{"compound": "tetragonal ScTa2Ga4", "space_group": "I4/mmm, no. 139", "method": "MACE-MPA-0 (machine-learned potential)", "wavenumber of the lowest-lying optical phonon at the Brillouin zone centre (negative if imaginary) [cm⁻¹]": 49.25}
{"compound": "rhombohedral ordered Sc0.5In0.25Ga0.25N", "space_group": "R3m, no. 160", "system": "neutral indium on the gallium site, periodic cell with 32 atoms", "method": "DFT (r2SCAN)", "average outward movement of the atoms coordinating the defect site [Å]": 0.075, "largest host-atom relaxation distance [Å]": 0.082}
{"compound": "(100)-oriented tetragonal LaAgOSe surface", "space_group": "P4/nmm, no. 129", "system": "10.2 Å thick film", "method": "vdW-DF2", "ionization energy [eV]": 4.21}
{"compound": "Y5CS5", "space_group": "C2/m", "system": "(010) surface, 8.1 Å film", "method": "HISS", "theoretical electronic band gap [eV]": 0.00}
{"compound": "Ni2SiO4", "space_group": "Fd-3m", "system": "P substituting for Ni, 1 in 8", "method": "DFT (PBEsol)", "total spin magnetic moment of the cell [μB]": 13, "largest atomic spin magnetic moment [μB]": 1.593}
{"compound": "UCuC2", "space_group": "P4/nmm", "system": "(100) surface, 3.5 Å film", "method": "DFT (PBEsol)", "average DOS within approximately ±0.2 eV of the Fermi level [states/eV per atom]": 1.380, "electron spin polarization in an energy window around EF [%]": 49.99, "largest atomic spin magnetic moment [μB]": 1.040}
{"compound": "CaAuBi", "space_group": "Cmc21", "system": "Pb substituting for Au, 1 in 8", "method": "rev-vdW-DF2", "remark": "doubtful: it includes the strain energy of another functional's geometry", "substitution energy E_sub [eV]": 1.99}
{"compound": "(10-10)-oriented hexagonal La3ZnAl3Si2 surface", "space_group": "P-62m, no. 189", "system": "12.5 Å thick film", "method": "hybrid DFT (HSE06)", "remark": "doubtful: it includes the strain energy of another functional's geometry", "surface formation energy [J/m²]": 1.02}
{"compound": "cubic ScCoCuSn", "space_group": "F-43m, no. 216", "system": "neutral scandium vacancy defect, periodic cell with 32 atoms", "method": "hybrid DFT (HSE06)", "average DOS within approximately ±0.4 eV of the Fermi level [states/eV per atom]": 0.569}
{"compound": "orthorhombic ordered Mg0.75Hg0.25Te0.5Se0.5", "space_group": "Cmm2, no. 35", "method": "DFT (PBEsol)", "harmonic average of the effective mass of holes over crystal directions [m₀]": 0.273, "Hill shear modulus [GPa]": 13.18, "E_VRH [GPa]": 35.73, "largest normal-mode wavenumber at the simulation cell's Brillouin-zone center [cm⁻¹]": 285.6, "excess enthalpy over a mechanical mixture of P-43m Mg3HgTe4 and P-43m Mg3HgSe4 [meV atom⁻¹]": 13.28, "ν_VRH": 0.356}
{"compound": "Ir3PtCu4", "space_group": "C2/m", "system": "Ag substituting for Ir (next to 8 Cu, 2 Ir and 2 Pt), 8.33% Ag", "method": "hybrid DFT (HSE06)", "average DOS within approximately ±0.4 eV of the Fermi level [states/eV per atom]": 0.654}
{"compound": "trigonal Mg2Al2Se5", "space_group": "P-3m1, no. 164", "system": "substitutional zinc impurity at the aluminum site, 1 out of 8", "method": "sX-LDA", "theoretical max. energy gap near EF [eV]": 2.034, "theoretical ε(lowest unoccupied) − ε(highest occupied) [eV]": 0.000}
{"compound": "tetragonal La2PdZnAs2O2", "space_group": "P-4m2, no. 115", "system": "substitutional selenium impurity at the arsenic site, 1 out of 8", "method": "vdW-DF3-opt2", "remark": "doubtful: it includes the strain energy of another functional's geometry", "substitution energy E_sub [eV]": -0.86}
{"compound": "cubic PtZnIn", "space_group": "F-43m, no. 216", "method": "PET-OMAD-S (machine-learned potential)", "atomic volume [Å^3/atom]": 19.4}
{"compound": "orthorhombic W3RhB3", "space_group": "Cmcm, no. 63", "system": "neutral tungsten vacancy defect (15-fold site), relative to the pure elements, supercell of 42 atoms", "method": "DFT (PBEsol)", "ΔEf [eV]": 2.85}
{"compound": "monoclinic BaHBrCl", "space_group": "Pm, no. 6", "method": "rSCAN", "electron effective mass [m₀]": 0.56}
{"compound": "Ti3Zn2N", "space_group": "P4132", "system": "(001) surface, 5.1 Å film", "method": "DFT (LDA)", "average DOS within approximately ±0.2 eV of the Fermi level [states/eV per atom]": 1.133}
{"compound": "(001)-oriented monoclinic RbNaMgO2 surface", "space_group": "C2/c, no. 15", "system": "4.6 Å thick film", "method": "DFT (PBEsol)", "ionization energy [eV]": 3.31}
{"compound": "triclinic Ta4Pt", "space_group": "P-1, no. 2", "method": "EAM (force field)", "K0 [GPa]": 189}
{"compound": "tetragonal CaRh2GeP", "space_group": "I4mm, no. 107", "method": "vdW-DF-cx", "average DOS within approximately ±0.4 eV of the Fermi level [states/eV per atom]": 0.505}
{"compound": "(110)-oriented monoclinic Cd2Mn3O8 surface", "space_group": "C2/m, no. 12", "system": "15.1 Å thick film", "method": "HISS", "remark": "not the ground state", "largest atomic spin magnetic moment [μB]": 2.814}
{"compound": "tetragonal ordered BeSn0.5Ge0.5P2", "space_group": "I-4, no. 82", "method": "PET-OMAD-S (machine-learned potential)", "atomic volume [Å^3/atom]": 18.4}
{"compound": "(101)-oriented tetragonal Mo5Ir4Ni surface", "space_group": "P4/mmm, no. 123", "system": "10.8 Å thick film", "method": "DFT (LDA)", "vacuum work function [eV]": 4.22}
{"compound": "alpha-MoO3", "space_group": "Pnma", "system": "Au substituting for Mo, 25% Au", "method": "MVS", "total spin magnetic moment of the cell [μB]": 1.054, "largest atomic spin magnetic moment [μB]": 0.673}